Within HSE06-D3(BJ)//r²SCAN+rVV10, tricarbonyl(trimethylenemethane)ruthenium adsorbed on a full inhibitor layer of tris(dimethylamino)(methyl)silane (bound by SiMe(NMe2)3 + H* → SiC5H15N2* + C2H7N; 0.7 per nm²) on methylated amorphous SiO2 (a model of SiOCH), with 2.8 Si-CH3 and 1.4 OH per nm² (1.45 nm² cell) (remark: not checked against measurements; one patch of a glass that a learned potential made; the slab may have a lower form) is found to have an adsorption energy for molecular (undissociated) adsorption, negative if favorable of -0.63 eV.

Bis(ethylcyclopentadienyl)ruthenium adsorbed on a full inhibitor layer of ethanol (bound by EtOH → C2H5O* + ½ H2; 5.9 per nm²) on bare Mo(110) surface (1.54 nm² cell) was studied in optB88-vdW//r²SCAN+rVV10 (remark: not checked against measurements), where its adsorption energy for molecular (undissociated) adsorption, negative if favorable equals -0.84 eV.

Within r²SCAN+rVV10, tetrakis(ethylmethylamido)hafnium adsorbed on a full inhibitor layer of bis(dimethylamino)dimethylsilane (bound by SiMe2(NMe2)2 → SiC4H12N* + C2H6N*; 1.3 per nm²) on bare W(110) surface (1.48 nm² cell) (remark: not checked against measurements) is found to have an adsorption energy for molecular (undissociated) adsorption, negative if favorable of -0.85 eV.

Within optB88-vdW//r²SCAN+rVV10, (ethylcyclopentadienyl)(pyrrolyl)ruthenium adsorbed on a full inhibitor layer of acetylacetone (enol) (bound by Hacac + NH2* → C5H7O2* + NH3; 3.4 per nm²) on amorphous Si3N4 with 4.3 NH2 and 4.3 NH per nm² (1.16 nm² cell) (remark: not checked against measurements; one patch of a glass that a learned potential made; the slab has a lower form) is found to have an adsorption energy for molecular (undissociated) adsorption, negative if favorable of -0.90 eV.

H2 adsorbed on bare Cu(111) surface (0.88 nm² cell) was studied in optB88-vdW//r²SCAN+rVV10 (remark: not checked against measurements), where its adsorption energy for molecular (undissociated) adsorption, negative if favorable equals -0.06 eV.

Within optB88-vdW//r²SCAN+rVV10, trimethoxy(propyl)silane adsorbed on a-TiO₂ with a surface OH coverage of 4.1 per nm² (1.46 nm² cell) (remark: not checked against measurements; one patch of a glass that a learned potential made) is found to have an adsorption energy for molecular (undissociated) adsorption, negative if favorable of -1.49 eV.

WCl5 adsorbed on a-HfO₂ with a surface OH coverage of 6.7 per nm² (1.19 nm² cell) was studied in ωB97M-V//r²SCAN+rVV10 (remark: not checked against measurements; includes a rearrangement of the surface; one patch of a glass that a learned potential made), where its adsorption energy for molecular (undissociated) adsorption, negative if favorable equals -3.22 eV.

Within r²SCAN+rVV10, tricarbonyl(trimethylenemethane)ruthenium adsorbed on a full inhibitor layer of CF3COOH (bound by CF3COOH → C2O2F3* + ½ H2; 5.6 per nm²), less one molecule per cell, on TiN (100), bare (1.78 nm² cell) (remark: not checked against measurements; its electronic state is in doubt) is found to have an adsorption energy for molecular (undissociated) adsorption, negative if favorable of -0.69 eV.

Tricarbonyl(cycloheptatriene)molybdenum adsorbed on a full inhibitor layer of (dimethylamino)trimethylsilane (bound by SiMe3(NMe2) + H* → SiC3H9* + C2H7N; 2.7 per nm²), less one molecule per cell, on amorphous Al2O3 with 7.2 OH per nm² (1.11 nm² cell) was studied in rev-vdW-DF2//r²SCAN+rVV10 (remark: not checked against measurements; one patch of a glass that a learned potential made; the slab has a lower form), where its adsorption energy for molecular (undissociated) adsorption, negative if favorable equals -0.83 eV.

Within r²SCAN+rVV10, tetrakis(dimethylamido)hafnium adsorbed on a full inhibitor layer of pyridine (bound by pyridine → pyridine*; 2.5 per nm²) on bare Ru(0001) surface (1.57 nm² cell) (remark: not checked against measurements) is found to have an adsorption energy for molecular (undissociated) adsorption, negative if favorable of -0.96 eV.

Within HSE06-D3(BJ)//r²SCAN+rVV10, HfCl4 adsorbed on a full inhibitor layer of ethanol (bound by EtOH + OH* → C2H5O* + H2O; 4.5 per nm²) on hydroxylated (1̄11) surface of monoclinic ZrO₂, with 4.5 bridging OH groups per nm² (1.33 nm² cell) (remark: not checked against measurements) is found to have an adsorption energy for molecular (undissociated) adsorption, negative if favorable of -0.61 eV.

MoCl5 adsorbed on a full inhibitor layer of acetic acid (bound by AcOH + OH* → C2H3O2* + H2O; 3.8 per nm²), less one molecule per cell, on OH-terminated disordered RuO₂ layer on Ru(0001) at 3.8 OH/nm², modelling native ruthenium oxide (1.57 nm² cell) was studied in rev-vdW-DF2//r²SCAN+rVV10 (remark: not checked against measurements; its electronic state is in doubt; one patch of a glass that a learned potential made; the reference layer relaxed to a lower form), where its adsorption energy for molecular (undissociated) adsorption, negative if favorable equals -1.60 eV.